La₂Zr₂O₇ (lanthanum zirconium oxide) (Fd3̄m, cubic) by DFT-HSE06 → static dielectric constant 30.4 [measured: static permittivity 25 (ceramic)]